Simulation summary

crystal	symmetry	method	result
Ti2VFe4Al	P4/mmm	DFT (PBEsol)	phonon-limited electrical resistivity at 300 K in the lowest-resistivity direction 18.31 μΩ-cm; electrical resistivity anisotropy ratio (max/min) 1.02; resistivity due to phonon scattering at 77 K, calculated with Ziman's formula 1.58 μΩ-cm; phonon-limited temperature coefficient of resistivity α (300 K) 0.406 % per K; Drude relaxation time at 300 K 86.9 fs; ħω_p (PBEsol) 1.75 eV
Zr5Pb3Se	P63/mcm	DFT (PBEsol)	phonon-limited electrical resistivity at 300 K in the lowest-resistivity direction 31.13 μΩ-cm; electrical resistivity anisotropy ratio (max/min) 2.54; resistivity due to phonon scattering at 77 K, calculated with Ziman's formula 8.97 μΩ-cm; phonon-limited temperature coefficient of resistivity α (300 K) 0.356 % per K; Drude relaxation time at 300 K 17.0 fs; ħω_p (PBEsol) 2.35 eV
rock-salt nickel hydride	-	DFT (r2SCAN)	phonon-limited electrical resistivity at 300 K in the lowest-resistivity direction 5.06 μΩ-cm; electrical resistivity anisotropy ratio (max/min) 1.00; phonon contribution to the resistivity at 77 K (Ziman formula, r2SCAN meta-GGA) 0.35 μΩ-cm; temperature coefficient of resistivity (TCR) due to electron-phonon scattering at 300 K, calculated with r2SCAN 0.57 % per K; Drude momentum relaxation time at T = 300 K calculated with r²SCAN 28.4 fs; unscreened plasma frequency ωp from the r²SCAN functional 5.84 eV
LiSn	P4/mmm	DFT (r2SCAN)	phonon-limited electrical resistivity at 300 K in the lowest-resistivity direction 7.14 μΩ-cm; electrical resistivity anisotropy ratio (max/min) 2.05; phonon contribution to the resistivity at 77 K (Ziman formula, r2SCAN meta-GGA) 1.64 μΩ-cm; temperature coefficient of resistivity (TCR) due to electron-phonon scattering at 300 K, calculated with r2SCAN 0.353 % per K; Drude momentum relaxation time at T = 300 K calculated with r²SCAN 7.4 fs; unscreened plasma frequency ωp from the r²SCAN functional 8.77 eV
Ac2Ir2I	P63/mmc	DFT (r2SCAN)	phonon-limited electrical resistivity at 300 K in the lowest-resistivity direction 125.41 μΩ-cm
MgPt	P4/mmm	DFT (PBEsol)	phonon-limited electrical resistivity at 300 K in the lowest-resistivity direction 2.11 μΩ-cm; electrical resistivity anisotropy ratio (max/min) 1.39; resistivity due to phonon scattering at 77 K, calculated with Ziman's formula 0.49 μΩ-cm; phonon-limited temperature coefficient of resistivity α (300 K) 0.36 % per K; Drude relaxation time at 300 K 36.9 fs; ħω_p (PBEsol) 7.16 eV
hexagonal Laves phase CaMg2	-	DFT (PBEsol)	phonon-limited electrical resistivity at 300 K in the lowest-resistivity direction 9.88 μΩ-cm; electrical resistivity anisotropy ratio (max/min) 1.20; resistivity due to phonon scattering at 77 K, calculated with Ziman's formula 1.62 μΩ-cm; phonon-limited temperature coefficient of resistivity α (300 K) 0.36 % per K; Drude relaxation time at 300 K 22.4 fs; ħω_p (PBEsol) 4.43 eV
CsRu2As2	I4/mmm	DFT (r2SCAN)	phonon-limited electrical resistivity at 300 K in the lowest-resistivity direction 22.79 μΩ-cm
Nb2InC MAX phase	P63/mmc	DFT (PBEsol)	phonon-limited electrical resistivity at 300 K in the lowest-resistivity direction 17.22 μΩ-cm; electrical resistivity anisotropy ratio (max/min) 1.81; resistivity due to phonon scattering at 77 K, calculated with Ziman's formula 2.33 μΩ-cm; phonon-limited temperature coefficient of resistivity α (300 K) 0.40 % per K; Drude relaxation time at 300 K 13.6 fs; ħω_p (PBEsol) 4.22 eV
ThSnSe	P4/nmm	DFT (PBEsol)	phonon-limited electrical resistivity at 300 K in the lowest-resistivity direction 8.20 μΩ-cm; electrical resistivity anisotropy ratio (max/min) 14.43; resistivity due to phonon scattering at 77 K, calculated with Ziman's formula 2.09 μΩ-cm; phonon-limited temperature coefficient of resistivity α (300 K) 0.35 % per K; Drude relaxation time at 300 K 21.0 fs; ħω_p (PBEsol) 4.43 eV
Li2PbSn	I4/mmm	DFT (r2SCAN)	phonon-limited electrical resistivity at 300 K in the lowest-resistivity direction 8.33 μΩ-cm; electrical resistivity anisotropy ratio (max/min) 1.96; phonon contribution to the resistivity at 77 K (Ziman formula, r2SCAN meta-GGA) 2.07 μΩ-cm; temperature coefficient of resistivity (TCR) due to electron-phonon scattering at 300 K, calculated with r2SCAN 0.347 % per K; Drude momentum relaxation time at T = 300 K calculated with r²SCAN 6.2 fs; unscreened plasma frequency ωp from the r²SCAN functional 8.91 eV
Li2PtGa	F-43m	DFT (PBEsol)	phonon-limited electrical resistivity at 300 K in the lowest-resistivity direction 8.46 μΩ-cm; electrical resistivity anisotropy ratio (max/min) 1.00; resistivity due to phonon scattering at 77 K, calculated with Ziman's formula 1.45 μΩ-cm; phonon-limited temperature coefficient of resistivity α (300 K) 0.37 % per K; Drude relaxation time at 300 K 10.5 fs; ħω_p (PBEsol) 7.44 eV
ThOs3C	Pm-3m	DFT (PBEsol)	phonon-limited electrical resistivity at 300 K in the lowest-resistivity direction 13.17 μΩ-cm; electrical resistivity anisotropy ratio (max/min) 1.00; resistivity due to phonon scattering at 77 K, calculated with Ziman's formula 2.50 μΩ-cm; phonon-limited temperature coefficient of resistivity α (300 K) 0.35 % per K; Drude relaxation time at 300 K 15.4 fs; ħω_p (PBEsol) 4.92 eV
Ti2Ge2SbTe	P4mm	DFT (r2SCAN)	phonon-limited electrical resistivity at 300 K in the lowest-resistivity direction 25.05 μΩ-cm; electrical resistivity anisotropy ratio (max/min) 5.75; phonon contribution to the resistivity at 77 K (Ziman formula, r2SCAN meta-GGA) 4.97 μΩ-cm; temperature coefficient of resistivity (TCR) due to electron-phonon scattering at 300 K, calculated with r2SCAN 0.37 % per K; Drude momentum relaxation time at T = 300 K calculated with r²SCAN 14.2 fs; unscreened plasma frequency ωp from the r²SCAN functional 3.15 eV
Ti2ZnB2	Cmmm	DFT (PBEsol)	phonon-limited electrical resistivity at 300 K in the lowest-resistivity direction 11.84 μΩ-cm; electrical resistivity anisotropy ratio (max/min) 1.65; resistivity due to phonon scattering at 77 K, calculated with Ziman's formula 0.97 μΩ-cm; phonon-limited temperature coefficient of resistivity α (300 K) 0.47 % per K; Drude relaxation time at 300 K 25.8 fs; ħω_p (PBEsol) 3.62 eV
SrNi2Ge	P63/mmc	DFT (PBEsol)	phonon-limited electrical resistivity at 300 K in the lowest-resistivity direction 7.71 μΩ-cm; electrical resistivity anisotropy ratio (max/min) 13.67; resistivity due to phonon scattering at 77 K, calculated with Ziman's formula 1.94 μΩ-cm; phonon-limited temperature coefficient of resistivity α (300 K) 0.36 % per K; Drude relaxation time at 300 K 15.2 fs; ħω_p (PBEsol) 5.37 eV